DFT results

indium aluminum phosphide InAl3P4 (space group P-43m), vacant Al site; r²SCAN with HSE06 band edges; transition level above valence band (+3/+1) 0.58 eV; transition level below conduction band (+3/+1) 1.83 eV; transition level above valence band (+1/-1) 1.23 eV; transition level below conduction band (+1/-1) 1.18 eV; transition level above valence band (-1/-2) 1.35 eV; transition level below conduction band (-1/-2) 1.06 eV
potassium platinum sulfide KPt2S3 (space group R-3m), Br on the S site; hybrid DFT (HSE06); transition level above valence band (+1/0) 1.19 eV; transition level below conduction band (+1/0) 0.92 eV; transition level above valence band (0/-1) 1.83 eV; transition level below conduction band (0/-1) 0.29 eV
barium bismuth indium sulfide Ba2BiInS5 (space group Cmc21), Pb on the Bi site; hybrid DFT (HSE06); transition level above valence band (+1/0) 0.55 eV; transition level below conduction band (+1/0) 1.73 eV; transition level above valence band (0/-1) 0.55 eV; transition level below conduction band (0/-1) 1.72 eV
Hf2ZrPt4Sb4 (space group I-42m), Pt vacancy; r²SCAN with HSE06 band edges; transition level above valence band (0/-1) 1.31 eV; transition level below conduction band (0/-1) 0.15 eV
barium indium selenide BaIn2Se4 (space group Fddd), vacant Se site, Wyckoff position 32h (0.0, 0.25, 0.66); r²SCAN+rVV10 with HSE06 band edges (remark: further charges may be stable); transition level above valence band (+2/0) 1.14 eV; transition level below conduction band (+2/0) 1.53 eV; transition level above valence band (0/-1) 2.31 eV; transition level below conduction band (0/-1) 0.36 eV; transition level above valence band (-1/-2) 2.59 eV; transition level below conduction band (-1/-2) 0.08 eV
β-Li3TaO4 (space group C2/c), N on the O site, 8f (0.17, 0.38, 0.86); r²SCAN with HSE06 band edges; transition level above valence band (+3/+2) 1.12 eV; transition level below conduction band (+3/+2) 5.09 eV; transition level above valence band (0/-1) 2.10 eV; transition level below conduction band (0/-1) 4.11 eV
ScGa7N8 (space group Cm), Mg on Sc's site; r²SCAN with HSE06 band edges (remark: further charges may be stable); transition level above valence band (0/-1) 0.68 eV; transition level below conduction band (0/-1) 2.70 eV
alpha-Al2O3, pair made of H in an interstitial position and C on the Al site; hybrid DFT (HSE06) (remark: C_Al–H_i(-2) has rearranged away from the named sites; the host may rearrange around C_Al–H_i(-3)); transition level above valence band (-2/-3) 6.51 eV; transition level below conduction band (-2/-3) 1.59 eV